Task: estimate the DFT (PBE) result for Ga_As× in CuPt-ordered GaP₀.₅As₀.₅ (R3m, no. 160) (28-atom host supercell).
Answer: mean outward displacement of first-shell atoms from the defect site -0.012 Å and maximum displacement of a host atom from its unrelaxed position 0.081 Å

Q: What does DFT (PBE) give for a neutral Se vacancy (3-fold site) in CdBe4SSe4 (Imm2) (30-atom cell)?
A: The mean outward displacement of first-shell atoms from the defect site is 0.197 Å and the maximum displacement of a host atom from its unrelaxed position is 1.335 Å.

Task: estimate the DFT (PBE) result for Va_N× (site 2 of 4) in ordered SnGe₁.₅Si₀.₅N₄ (C2, no. 5) (28-atom host supercell).
Answer: mean outward displacement of first-shell atoms from the defect site -0.114 Å and maximum displacement of a host atom from its unrelaxed position 0.333 Å

Q: What does PBE+D3(BJ) give for W_Mo× in ordered W₀.₅Mo₀.₅S₂ (R3m, no. 160) (24-atom host supercell)?
A: The mean outward displacement of first-shell atoms from the defect site is 0.001 Å and the maximum displacement of a host atom from its unrelaxed position is 0.005 Å.